Simulation summary

Crystal; Symmetry; Case; Functional; Remark; Surface energy [J/m2]
CaYCu2Ga4; Amm2; (110) surface, 5.3 Å film; LDA; doubtful: it includes the strain energy of another functional's geometry; 1.58